Calculated properties

1. HfF4 (100), reaction Hf* + 4 F* + 4 iPrOH(g) → Hf vacancy + Hf(OiPr)4(g) + 4 HF(g) at a top Hf atom (originally bonded to 6 F), surface area of 1.52 nm² per cell: RPBE//r2SCAN+rVV10 (remark: r2SCAN+rVV10 missed its lab check on which materials etch) energy of the overall reaction per atom removed 3.02 eV
2. iridium oxide (space group P4_2/mnm), Sb diffusion via vacancies, on the Ir sublattice, in a pair with one Ir vacancy: r2SCAN meta-GGA (remark: a structure wasn't relaxed in its final electronic state) QTAIM charge of Sb in the ground-state configuration 3.01 e, magnetic moment of Sb in the lowest-energy state 0 μB, ground-state relaxation volume -0.9 Å³, minimum Sb-O distance in the ground state 1.94 Å
3. Si(110) covered by 1 ML F (one per top Si atom), etch step (*Si)SiF3 + Br(g) → *Si• + SiBrF3(g) (Br• breaking the last Si-Si back bond; once the site has reacted with 2 F2), surface area of 1.25 nm² per cell: r2SCAN+rVV10 silicon-bromine distance in the transition-state geometry, for the bond that forms 2.75 Å, Si–Si distance at the saddle point, bond broken by the reaction 2.44 Å, lower bound on the barrier's imaginary frequency along the reaction coordinate at the transition state 213 1/cm
4. gas-phase dissociative electron attachment e⁻ + IrCp(CO)(NCMe) → Ir(CO)(NCMe)⁻ (rearranged) + Cp, NCMe: acetonitrile: r2SCAN-D4//ωB97X-D3(BJ) (remark: not checked against measurements) 0 K thermochemical threshold energy 1.37 eV
5. adsorbed Nb monomer at a type-B step (triangular microfacet) on Al(111): RPBE (remark: the same calculation in r2SCAN+rVV10 missed its lab check on barriers; a lower site may have been missed; the adatom is metastable, as it's lower once it enters or rearranges the surface; it may sink or react before it hops; the adatom is partly embedded, or the surface buckles under it) diffusion barrier for hopping along the lower step edge 0.206 eV
6. reconstructed clean β-Si3N4(0001) surface after replacement of 2.0 N atoms per nm² with 3 Br each, surface area of 1.50 nm² per cell: r2SCAN+rVV10 (remark: a rebuilt layer, which a real surface needn't reach; from a provisional projection) mean ICOHP for Br-Si pairs where the added Br binds to 1 Si -7.11 eV, avg. Br-Si bond order from ICOBI, added Br on 1 Si 0.92
7. rutile (titanium dioxide), Os-for-Ti substitution (Os(Ti)), charge 0, spin 1, about D2h symmetry, nucleus: Ti with 6 O at 1.91 to 2.00 Å, 3.59 Å from the atom with the most spin, mean of 4 alike: HSE06 hybrid DFT spin density integrated over the atom's Voronoi cell 0.017 electrons, spin-up minus spin-down s occupation in the atom's PAW sphere 0.001 electrons, N_p↑ − N_p↓ in the atom's PAW sphere 0.001 electrons, N_d↑ − N_d↓ in the atom's PAW sphere 0.016 electrons
8. B/La co-doped rocksalt AlN with 8.33% B and 8.33% La on the cation sites, zero pressure, one Al40B4La4N48 SQS: HSE06 on r2SCAN+rVV10 geometries (remark: the same calculation in r2SCAN+rVV10 missed its lab check) total energy difference with respect to the wurtzite phase 418.6 meV per formula unit
9. Si atom at the Σ3 twist boundary on the (110) plane of bcc W, areal solute density 1/0.85 nm⁻²: RPBE (remark: only its sign in r2SCAN was checked against measurements) Rice-Wang strengthening energy per solute atom (positive = strengthening, negative = embrittling), solute in its most stable site on either fracture surface -1.24 eV
10. amorphous gallium zinc oxide with an atomic Ga:Zn ratio of 1:5, O atom (bonded to 4 Zn; 1.91 Å from the defect) at interstitial H (charge +1; as a hydroxyl; nearest metals Zn at 2.4 Å, Zn at 2.5 Å, Zn at 2.6 Å, Zn at 2.8 Å and Zn at 2.8 Å): r2SCAN meta-GGA (remark: such values missed their lab check; a learned potential made the glass) ¹⁷O C_Q 4.25 MHz, EFG asymmetry parameter η 0.76
11. antipolar orthorhombic Pbca Hf0.25Zr0.75O2 with a titanium cation fraction of 3.12%, zero pressure, one Zr24Hf7TiO64 SQS: r2SCAN+rVV10 average effective coordination number of Ti 6.4, average bond length of Ti 2.043 Å, average effective coordination number of Zr 6.8, average bond length of Zr 2.147 Å, average effective coordination number of Hf 6.9, average bond length of Hf 2.136 Å
12. hydrogenated amorphous silicon, with 10% H (modelled as H12Si108), reaction Si-Si + CH3OH → Si-OCH3 + H-Si of one molecule with one Si-Si bond, at one 2.47 Å bond picked for a low transition state, with the attacked Si bonded to 4 Si, and the leaving Si to 4 Si at angles of 102°, 104° and 135° to the bond: rev-vdW-DF2 on r2SCAN+rVV10 geometries (remark: barely checked against measurements; a learned potential made the glass; other bonds change too; some cells of the glass have a lower form; probably about 0.2 eV too low, to judge by coupled cluster on molecules; the highest of 3 saddles) energy of the activated complex relative to the free gas and the bare glass 0.43 eV
13. amorphous In-Ga-Zn oxide (In:Ga:Zn = 1:3:2), O atom (bonded to 3 Ga; 3.02 Å from the defect) at interstitial H (charge -1; as a hydroxyl; nearest metals Zn at 2.7 Å, Ga at 2.7 Å, Ga at 2.9 Å, In at 2.9 Å and Ga at 3.2 Å): HSE06 on r2SCAN geometries (remark: such values missed their lab check; a learned potential made the glass; metals trap two of the electrons, and in HSE06 such forms are almost never as stable as charge +1) ¹⁷O C_Q 5.99 MHz
14. Hf0.75Zr0.25O2:Ba (Pca2₁, 6.25% cation-site substitution, 3.12% of O sites vacant for charge balance), zero pressure, one Hf23Zr7Ba2O62 SQS: GGA-PBEsol (remark: not checked against measurements) mean electronic dielectric constant 5.16
15. orthorhombic Hf0.5Zr0.5O2 MIM structure (W(001) electrodes, O excess of 6.0 atoms/nm²), O atom (bonded to 1 Hf at 2.05 Å and 2 W at 2.07 to 2.14 Å; 0.1 Å from the defect's centre; 1.4 Å outside the electrode's outer plane that the polarization points away from) at an O vacancy (1.4 Å outside the electrode's outer plane that the polarization points away from) in a stack: LAK ΔSCF on r2SCAN geometries (remark: atoms' shifts narrowly missed their lab check; one small model of the interface; the stack has a lower, rebuilt form; atoms move off their sites; the defect has rebonded away from its first site) XPS binding-energy shift of O 1s from the same atom's defect-free value 0.56 eV
16. (010)-oriented β-Ga2O3 with a hydroxylated surface (terminal OH: 5.8 × 10¹⁴ cm⁻², bridging OH: 5.8 × 10¹⁴ cm⁻²), C atom (in C2F3O2; bonded to 3 F and C) of the adsorbed product of the step OH* + CF3COOH → O2CCF3* + H2O, adsorbed at a surface density of 0.73 × 10¹⁴ per cm²: r2SCAN ΔSCF on r2SCAN+rVV10 geometries (remark: its lab check passed, but had no case like this; the product may have lower forms) C 1s core ionization energy (relative to the vacuum level of the surface with no adsorbate, calibrated using one experimental peak) 297.72 eV
17. one hydrogen atom introduced into the amorphous Ti47N33O20 structure, one simulation cell, energetically preferred site, four Ti atoms at 1.84, 1.92, 1.95 and 2.19 Å, ZPE neglected: PBEsol on rescaled r2SCAN geometries (remark: not checked against measurements; a learned potential made the glass) dissolution energy per atom from gaseous H2 at the most stable site -0.59 eV
18. layered hexagonal (held flat) GaN with Mg on 16.7% of the cation sites and Zr on 16.7% of the cation sites, clamped to the wurtzite phase's (0001) plane at +2% biaxial strain, one quasi-random Ga32Mg8Zr8N48 cell: r2SCAN+rVV10 (remark: not checked against measurements) energy relative to the wz film 239.3 meV per formula unit
19. product complex (PC) of the gas-phase protolysis reaction Ta(N(CH3)2)5 + H2O2 → Ta(N(CH3)2)4(OOH) + HN(CH3)2, singlet state: PW6B95-D3(BJ)//ωB97X-D3(BJ) (remark: not checked against measurements) enthalpy relative to the separated reactants at 298 K -108.4 kJ/mol
20. the reaction Al(CH3)3* → Al(CH3)2* + CH3* on Ru(10-15) precovered with 7.4 CH3 per nm², 1.35 nm² cell: harmonic transition-state theory on RPBE//rev-vdW-DF2 (remark: the layer rearranges into a higher form than its reference, and a lower one may exist; any barrier to entering the layer is left out; may be too fast, as any rise to the separated fragments isn't counted) log10 of the reactive sticking probability at 300 °C, assuming no blocking by the layer -20.2
21. chlorinated monoclinic HfO2(-111) (2.3 terminal Cl nm⁻², 6.9 bridging Cl nm⁻²), recoil ejection of O from the surface, initial kinetic energy 11.75 eV on the O atom 2.20 Å beneath the highest atom (O-Hf bonds to the surface: 3), velocity 25° from the outward normal at a random open azimuth, 1.31 nm² cell, 0 K, one trajectory: r2SCAN molecular dynamics magnetisation integrated within the O's atomic spheres at t = 70.94 fs 1.50 μB, magnetisation integrated within the O's atomic spheres at t = 87.39 fs 1.54 μB, magnetisation integrated within the O's atomic spheres at t = 104.11 fs 1.56 μB
22. Mg diffusion along the Σ5 (001) twist grain boundary in fcc Cu: GGA-PBEsol (remark: the same calculation in r2SCAN missed its lab check; may depend on the cell's width) Arrhenius activation energy for diffusion along [310], including any point-defect formation term 0.88 eV, Arrhenius activation energy for diffusion along [-130], including any point-defect formation term 1.12 eV, minimum activation energy over directions, referenced to bulk diffusion -1.00 eV, Q_gb − Q_v + E_seg (minimum over directions, E_seg < 0 for segregation) -1.49 eV
23. tetragonal strontium titanate, Os-for-Ti substitution (Os(Ti)), spin state with total moment 0 μB for defect charge +4 and 1 μB for defect charge +3: r2SCAN meta-GGA (remark: depends on the cell's size; may include a distortion of the host itself; this method missed its lab check) ε(3+/4+) − E_v 0.44 eV, E_c − ε(3+/4+) 1.86 eV
24. bare (110) face of InP, reaction SiH4(g) → SiH3* + H* (dissociative adsorption; SiH3 goes to the P atom and H to the In atom) at two top atoms that face each other across a trough (bare In and bare P), in-plane supercell area of 1.47 nm²: transition-state theory on HSE06-D3(BJ)//r2SCAN+rVV10 (remark: r2SCAN+rVV10 missed its lab check on barriers) log10(r/s⁻¹) per free site from the gas at 1 Torr and 400 °C 2.8, log10(r/s⁻¹) per free site from the gas at 1 Torr and 550 °C 2.7, log10(r/s⁻¹) per free site from the gas at 1 Torr and 700 °C 2.7, base-10 log of the elementary-step rate constant, in s⁻¹, from the adsorbed initial state at 400 °C 8.6, base-10 log of the elementary-step rate constant, in s⁻¹, from the adsorbed initial state at 550 °C 9.0, base-10 log of the elementary-step rate constant, in s⁻¹, from the adsorbed initial state at 700 °C 9.2
25. one Y atom on free-standing monolayer 1H-MoSe2 with O in place of one Se of the upper face: RPBE on r2SCAN+rVV10 geometries (remark: the same calculation in r2SCAN+rVV10 missed its lab check) adsorption energy at the most stable site, relative to the isolated atom (positive = bound) 2.50 eV, transition-state energy for penetration relative to the free atom -0.13 eV, energy of the most strongly bound site measured from the adatom state on the pristine sheet -1.11 eV, transition-state energy for passing through the sheet, relative to an adatom on the pristine sheet 1.27 eV
26. ruthenium monosilicide (space group Pm-3m), La diffusion via vacancies, substitutional on the Ru site, paired with a Ru vacancy, chemical potentials limited by the elemental phases or spontaneous vacancy formation, competing compounds neglected: optB86b-vdW on r2SCAN geometries (remark: the same calculation in r2SCAN missed its lab check; an upper bound; diffusion in real samples may be far faster) E_a for diffusion, equilibrium c_v, Ru-rich 3.48 eV, E_a for diffusion, equilibrium c_v, Si-rich 2.88 eV
27. amorphous mixed oxide of indium, gallium and zinc in the atomic proportions 2:1:3, O atom (neighbours Zn at 1.91 Å (which has 4 O), Zn at 1.91 Å (4 O), Zn at 1.96 Å (4 O), Zn at 2.30 Å (5 O); 2.58 Å from the defect) at an O vacancy (charge +2; the missing O was bonded to 1 In and 2 Zn; nearest metals Zn at 2.2 Å, Zn at 2.3 Å, In at 2.4 Å, Zn at 3.1 Å and In at 3.1 Å): r2SCAN with half a core hole (remark: such values missed their lab check; a learned potential made the glass) defect-induced shift of the same atom's O K-edge onset -0.25 eV, centre-of-gravity shift of the O K-edge absorption spectrum with respect to the same atom in the defect-free cell 0.01 eV
28. ligand substitution in water (C5H7NO4²⁻ + [Ga(H2O)6]³⁺ ⇌ [Ga(C5H7NO4)(H2O)3]⁺ + 3 H2O), ligand, in any protonation state: L-glutamate: ωB97M-V/C-PCM//B3LYP-D4 with no outer waters (remark: the same calculation in ωB97M-V/SMD missed its lab check) log K for binding at 25 °C 46.3
29. amorphous indium zinc oxide with an atomic In:Zn ratio of 2:1, O atom (neighbours In at 2.05 Å (which has 6 O), In at 2.09 Å (5 O), In at 2.13 Å (6 O), In at 2.45 Å (6 O)), melt-quench model no. 3, without defects, 1 eV smearing, energy calibration from the experimental ZnO peak position: r2SCAN with a full core hole (remark: not checked against measurements; a learned potential made the glass) oxygen K-edge photoabsorption cross section at peak 1 of 4 1.02 Mb, maximum cross-section σ_max of O K-edge absorption peak 2 of 4 0.76 Mb, absolute height of the 3rd of 4 oxygen K-edge absorption peaks 0.90 Mb, photoabsorption cross-section σ at O K-edge peak 4 of 4 0.35 Mb
30. gas-phase dissociative electron attachment e⁻ + SiMe3(OiPr) → SiMe2(OiPr) + CH3⁻: CCSD(T)//ωB97X-D3(BJ) (remark: not checked against measurements) 0 K thermochemical threshold energy 3.93 eV
31. solid Re(C10H15)(CO)3 (C10H15 has SMILES CC1=C(C)CC(C)=C(C)[CH-]1), hypothetical molecular crystal built by substitution into the Mn analogue's structure, P21/c, 4 f.u. per primitive cell: PBE0-D4//rev-vdW-DF2 (remark: the same calculation in rev-vdW-DF2 missed its lab check on differences between like compounds) ΔE_sub (static, no vibrations) 87.9 kJ/mol, heat of sublimation at 298 K 83.1 kJ/mol, D4 dispersion contribution to the static sublimation energy 91.5 kJ/mol
32. an O vacancy with added 2 F near the interface of SiO2 on 4H-SiC(11-20), 0.6 Å into the amorphous SiO2 from interface 1: HSE06 hybrid DFT (remark: one site in one model; one charge is only metastable; includes a wider rearrangement of the stack; its rebonding leaves an atom further out short of a bond; this method missed its lab check) Fermi level above the 4H-SiC VBM at which charge states +1 and 0 have equal formation energy -0.76 eV